Simulation summary

ZnMg5 (space group P2/m, #10), silver incorporated on the zinc sublattice (Ag_Zn), substituted fraction x = 1/4
functional: WC
remark: doubtful: it includes the strain energy of another functional's geometry
substitution energy: -0.5 eV

GeSiO4 (space group P-421m), B substituting for Ge, 1 in 4
functional: PBE
remark: doubtful: it includes the strain energy of another functional's geometry
substitution energy: 1.6 eV

AlGa2Sb3 (space group P3m1, #156), magnesium incorporated on the aluminum sublattice (Mg_Al) (site 1 of 2), substituted fraction x = 1/6
functional: PET-OMAD-S (machine-learned potential)
substitution energy: 0.2 eV

Ta2O5 (space group Cmmm), N substituting for O (site 3 of 3), 1 in 20
functional: SevenNet-0 (machine-learned potential)
substitution energy: 4.5 eV

Ti2ZnCdO6 (space group R3, #146), gallium incorporated on the zinc sublattice (Ga_Zn), substituted fraction x = 1/4
functional: PBEsol
substitution energy: 0.4 eV

simple cubic Ge (space group Pm-3m), Sn substituting for Ge, 1 in 32
functional: r²SCAN
substitution energy: 0.3 eV

MoWSe2Te2 (space group P3m1, #156), antimony incorporated on the tungsten sublattice (Sb_W), substituted fraction x = 1/4
functional: rev-vdW-DF2
substitution energy: 3.4 eV

ScLa3Ge3 (space group P-6m2, #187), zirconium incorporated on the scandium sublattice (Zr_Sc), substituted fraction x = 1/4
functional: r²SCAN
substitution energy: 1.0 eV